Computed values

Crystal & Case & Functional & Remark & W share of the CB edge [%] & Conduction band edge spin splitting (minority minus majority) [eV] \\
\hline
substitutionally W-doped Zn2SnO4 (P4122) (25% of Sn sites, 3.1×10²¹ cm⁻³) & periodic array of neutral dopants, at the undoped r2SCAN lattice, no spin-orbit coupling & r²SCAN & not checked against measurements; dopant states pin the Fermi level, so the carrier count is an estimate & 10 & 0.115 \\